Simulation summary

Q: What does r²SCAN give for the (10-11) face of Zr5Ga3 (space group P6_3/mcm, no. 193) (top layer Ga, then Zr and, on the other side, top layer 2 Zr, then Ga)?
A: The mean surface energy is 1.88 J/m² and the mean tensile surface stress averaged over directions is 1.2 N/m.

Task: estimate the r²SCAN result for the (001) face of Mg2CrRh5B2 (space group P4/mbm, no. 127) (top layer Mg2CrB2, then 5 Rh and, on the other side, top layer 5 Rh, then Mg2CrB2).
Answer: mean surface energy 2.39 J/m² and mean tensile surface stress averaged over directions 1.9 N/m

Task: estimate the r²SCAN result for the (101) face of distrontium iridium tetroxide (Sr2IrO4) (space group I4/mmm, no. 139) (top layer O, then Sr and, on the other side, top layer Sr, then O).
Answer: mean surface energy 1.22 J/m² and mean tensile surface stress averaged over directions 1.8 N/m

Task: estimate the r²SCAN result for the (100) surface of CsCl-type LuCd (space group Pm-3m) (ending in Cd over Lu and, on the other side, ending in Lu over Cd).
Answer: mean surface energy 1.34 J/m² and mean tensile surface stress averaged over directions 1.3 N/m

Q: What does r²SCAN give for the (11-20) face of CaY2ZrO6 (space group R3, no. 146) (top layer O, then 2 O and, on the other side, top layer O, then O and O)?
A: The mean surface energy is 1.34 J/m², the filled surface states above valence top is 0.54 eV, the empty surface states below conduction bottom is 0.53 eV and the mean tensile surface stress averaged over directions is 1.3 N/m.

Task: estimate the r²SCAN result for the (10-11) face of LaIr3B2 (space group P6/mmm, no. 191) (top layer Ir, then B and, on the other side, top layer B, then LaIr2).
Answer: mean surface energy 1.54 J/m² and mean tensile surface stress averaged over directions 0.7 N/m

Q: What does r2SCAN+rVV10 give for the (101) face of In2BiAs (space group I-42d, no. 122) (top layer In, then As and, on the other side, top layer Bi, then In)?
A: The mean surface energy is 0.74 J/m² and the mean tensile surface stress averaged over directions is 1.1 N/m.

Task: estimate the r²SCAN result for the (001) face of Sr2Pt3AuGa4 (space group P-4m2, no. 115) (top layer half a plane of Sr, then Pt and, on the other side, top layer half a plane of Sr, then Ga).
Answer: mean surface energy 1.10 J/m² and mean tensile surface stress averaged over directions 0.6 N/m

Task: estimate the r²SCAN result for the (100) surface of La3Ni2Ge4 (space group C2/m) (ending in La over Ge and Ni and, on the other side, ending in Ge over Ni).
Answer: mean surface energy 1.32 J/m² and mean tensile surface stress averaged over directions 0.5 N/m

Q: What does r²SCAN give for the (10-10) surface of CrRhAs (space group P-62m) (ending in Rh over As, Cr, Cr, As, Rh and CrRhAs and, on the other side, ending in CrRhAs over Rh)?
A: The mean surface energy is 1.64 J/m² and the mean tensile surface stress averaged over directions is 2.0 N/m.

Q: What does r²SCAN give for the (100) face of CeNiC2 (space group Amm2, no. 38) (top layer half a plane of Ce, then NiC2, pattern: 2 of 2 that end so)?
A: The mean surface energy is 1.62 J/m² and the mean tensile surface stress averaged over directions is 0.9 N/m.

Q: What does r2SCAN+rVV10 give for the (100) face of Ba12FeSi3S20 (space group Pm, no. 6) (top layer S, then Si (out of SiS2), 3 S (out of SiS3) and Ba and, on the other side, top layer S, then Si (out of SiS3), 2 S (out of SiS2), S and Ba)?
A: The mean surface energy is 0.76 J/m² and the mean tensile surface stress averaged over directions is -0.1 N/m.

Task: estimate the r²SCAN result for the (100) face of MgTiCo4 (space group F-43m, no. 216) (top layer Mg, then 2 Co and, on the other side, top layer 2 Co, then Ti).
Answer: mean surface energy 2.17 J/m² and mean tensile surface stress averaged over directions 2.1 N/m

Q: What does r²SCAN give for the (110) surface of MgNi3C (space group Pm-3m) (ending in 2 Ni over MgNiC and, on the other side, ending in MgNiC over 2 Ni)?
A: The mean surface energy is 2.19 J/m² and the mean tensile surface stress averaged over directions is 2.8 N/m.

Q: What does r²SCAN give for the (01-1) face of ordered TiGe0.125Si0.875 (space group P-1, no. 2) (top layer Ti, then Si, Si, Ti and TiGe and, on the other side, top layer TiGe, then TiSi)?
A: The mean surface energy is 2.09 J/m² and the mean tensile surface stress averaged over directions is 1.3 N/m.

Task: estimate the r²SCAN result for the (001) surface of ScZrCo2Al (space group Imm2) (ending in half a plane of Sc over Co2Al and, on the other side, ending in half a plane of Sc over Zr).
Answer: mean surface energy 1.89 J/m² and mean tensile surface stress averaged over directions 2.3 N/m

Q: What does r²SCAN give for the (001) face of EuPdGa3 (space group Cmcm, no. 63) (top layer EuPdGa, then 2 Ga and, on the other side, top layer 2 Ga, then EuPdGa)?
A: The mean surface energy is 1.19 J/m² and the mean tensile surface stress averaged over directions is 0.4 N/m.

Task: estimate the r2SCAN+rVV10 result for the (0001) face of La8Bi4SbTe3 (space group R-3m, no. 166) (top layer half a plane of La, then 4 Bi and, on the other side, top layer half a plane of La, then SbTe3).
Answer: mean surface energy 1.30 J/m² and mean tensile surface stress averaged over directions 0.0 N/m

Q: What does r2SCAN+rVV10 give for the (101) surface of NdScSb (space group I4/mmm) (ending in Sb over Sc and, on the other side, ending in Nd over Sc)?
A: The mean surface energy is 1.31 J/m² and the mean tensile surface stress averaged over directions is 1.3 N/m.

Q: What does r²SCAN give for the (10-11) face of TiTa2AlC2 (space group P6_3/mmc, no. 194) (top layer Al (out of AlC), then Ta, Ta, C (out of AlC), Ti, C, AlC and Ta and, on the other side, top layer Ta, then C, Al (out of AlC), Ta, Ti, Ta, C (out of AlC) and C)?
A: The mean surface energy is 2.48 J/m² and the mean tensile surface stress averaged over directions is 2.3 N/m.

Q: What does r²SCAN give for the (10-10) face of PrPdZn (space group P-62m, no. 189) (top layer PrPdZn, then Zn and, on the other side, top layer Zn, then Pd)?
A: The mean surface energy is 1.14 J/m² and the mean tensile surface stress averaged over directions is 0.4 N/m.

Q: What does r²SCAN give for the (001) surface of Tm3Fe4Ge4 (space group Immm) (ending in TmGe2 over Tm and, on the other side, ending in Tm over 2 Fe)?
A: The mean surface energy is 1.58 J/m² and the mean tensile surface stress averaged over directions is 0.9 N/m.

Task: estimate the r2SCAN+rVV10 result for the (011) face of ordered Ba2SiTe2.5Se1.5 (space group P1, no. 1) (top layer Ba, then Te).
Answer: mean surface energy 0.31 J/m² and mean tensile surface stress averaged over directions 0.1 N/m

Task: estimate the r²SCAN result for the (001) face of LaNi4Rh (space group Cmmm, no. 65) (top layer LaNi2, then Ni2Rh and, on the other side, top layer Ni2Rh, then LaNi2).
Answer: mean surface energy 2.02 J/m² and mean tensile surface stress averaged over directions 1.3 N/m